formula & space group & case & theory & remark & result & expt. \\
\hline
calcite-type NiCO$_{3}$ & - & - & PW91 & - & calculated widest gap near the Fermi level 1.666 eV; calculated gap between filled and empty levels 1.666 eV & - \\
Ga4TeSe3 & P3m1 & - & vdW-DF & - & calculated widest gap near the Fermi level 0.356 eV; calculated gap between filled and empty levels 0.356 eV & - \\
Bi$_{2}$Te$_{2}$Se & - & neutral Te$_{Se}$ in a sheet, under -1% of biaxial strain in its plane, 35-atom cell & HSE06 & - & calculated widest gap near the Fermi level 1.498 eV; calculated gap between filled and empty levels 1.498 eV & - \\
BaPbZr$_{2}$O$_{6}$ & Pmm2 & - & WC & - & calculated widest gap near the Fermi level 3.295 eV; calculated gap between filled and empty levels 3.295 eV & - \\
CdMgO2 & P3m1 & Sb substituting for Mg, 1 in 9 & PBEsol & - & calculated widest gap near the Fermi level 0.840 eV; calculated gap between filled and empty levels 0.000 eV & - \\
Mg$_{2}$CdZnTe$_{4}$ & Pm & neutral V$_{Te}$ (next to 1 Cd, 1 Mg and 2 Zn), 32-atom cell & HSE06@PBE & - & calculated widest gap near the Fermi level 2.073 eV; calculated gap between filled and empty levels 2.073 eV & - \\
CdO & F-43m & Al substituting for Cd, 1 in 16 & LAK & - & calculated widest gap near the Fermi level 0.330 eV; calculated gap between filled and empty levels 0.000 eV & undoped CdO (phase not stated): optical gap 2.1 eV (table mostly from optical gaps) \\
Mo4SSe7 & P3m1 & - & rev-vdW-DF2 & - & calculated widest gap near the Fermi level 0.658 eV; calculated gap between filled and empty levels 0.658 eV & - \\
GeHf$_{5}$N$_{8}$ & Pm & C$_{N}$ (site 4 of 8), 12.5% C & HSE06@PBE & doubtful & calculated widest gap near the Fermi level 1.999 eV & - \\
rock-salt RbF & Fm$\bar{3}$m & O$_{F}$, 1 in 16 & PBEsol & - & calculated widest gap near the Fermi level 4.068 eV; calculated gap between filled and empty levels 0.000 eV & undoped RbF (Fm-3m): band gap 10.0 eV (approximate value) \\
Cd$_{2}$SeTe & P1 & - & HSE06@PBE & - & calculated widest gap near the Fermi level 1.127 eV; calculated gap between filled and empty levels 1.127 eV & - \\
TaNbP$_{2}$O$_{10}$ & P4mm & - & HSE06@PBE & - & calculated widest gap near the Fermi level 5.248 eV; calculated gap between filled and empty levels 5.248 eV & - \\